[PET-OMAD-S (machine-learned potential)] GaAu3Ca2 [Pmm2] (remark: without LO-TO splitting): highest optical phonon frequency at Γ = 210 1/cm
[DFT-HSE06] Ni2VSi2 [I4/mmm] (remark: without LO-TO splitting): highest optical phonon frequency at Γ = 586 1/cm